Calculated properties

| Compound | System | Theory | Result |
|---|---|---|---|
| gaseous Ni(CO)2(py)⁻ | doublet, anion of: dicarbonyl(pyridine)nickel | ωB97X-D3(BJ) | Hirshfeld atomic charge of Ni -0.05 e; sum of the C and O Hirshfeld charges in each carbonyl ligand -0.19 e; Hirshfeld charge on the pyridine ligand -0.57 e; Ni Hirshfeld spin population 0.00; spin population per CO ligand (Hirshfeld) 0.04; Hirshfeld spin population on the pyridine ligand 0.92 |
| gaseous Ni(CO)2(PF3)⁺ | doublet, cation of: dicarbonyl(trifluorophosphine)nickel | ωB97X-D3(BJ) | Hirshfeld atomic charge of Ni 0.21 e; sum of the C and O Hirshfeld charges in each carbonyl ligand 0.24 e; PF3 ligand charge (Hirshfeld) 0.32 e; Ni Hirshfeld spin population 0.88; spin population per CO ligand (Hirshfeld) 0.04; Hirshfeld spin population on the trifluorophosphine ligand 0.04 |
| gaseous Ni(EtCp)H⁺ | doublet, cation of: (ethylcyclopentadienyl)hydridonickel | ωB97X-D3(BJ) | Hirshfeld atomic charge of Ni 0.43 e; Hirshfeld charge of the ethylcyclopentadienyl group 0.58 e; partial charge (Hirshfeld) of the lone H on central Ni -0.01 e; Ni Hirshfeld spin population 0.87; Hirshfeld spin population on the ethylcyclopentadienyl ligand 0.15; Hirshfeld ρs of the terminal H at the central Ni -0.02 |
| gaseous NiCl2(NMe3) | name: dichloro(trimethylamine)nickel | ωB97X-D3(BJ) | Hirshfeld atomic charge of Ni 0.33 e; Hirshfeld charge on each Cl atom -0.31 e; Hirshfeld charge on the trimethylamine ligand 0.29 e; Ni Hirshfeld spin population 1.67; Hirshfeld spin population on each Cl atom 0.12; Hirshfeld spin population on the trimethylamine ligand 0.1 |
| gaseous Ni(CO)(PF3) | name: carbonyl(trifluorophosphine)nickel | ωB97X-D3(BJ) | Hirshfeld atomic charge of Ni -0.03 e; Hirshfeld partial charge on the carbonyl (CO) ligand -0.01 e; PF3 ligand charge (Hirshfeld) 0.05 e |
| gaseous Ni(C2H4)(CO) | name: carbonyl(ethylene)nickel | ωB97X-D3(BJ) | Hirshfeld atomic charge of Ni 0.07 e; net Hirshfeld charge on the ethylene ligand -0.02 e; Hirshfeld partial charge on the carbonyl (CO) ligand -0.05 e |
| gaseous Ni(CO)⁺ | doublet, cation of: carbonylnickel | ωB97X-D3(BJ) | Hirshfeld atomic charge of Ni 0.72 e; Hirshfeld partial charge on the carbonyl (CO) ligand 0.28 e; Ni Hirshfeld spin population 0.98; Hirshfeld spin on the bound CO 0.02 |
| gaseous Ni(CO)3(SMe2)⁺ | doublet, cation of: tricarbonyl(dimethyl sulfide)nickel | ωB97X-D3(BJ) | Hirshfeld atomic charge of Ni 0.08 e; Hirshfeld q_min(CO ligand) 0.17 e; maximum Hirshfeld partial charge among the CO ligands 0.20 e; Hirshfeld charge on the dimethyl sulfide ligand 0.39 e; Ni Hirshfeld spin population 0.88; min. Hirshfeld spin on one CO ligand 0.01 |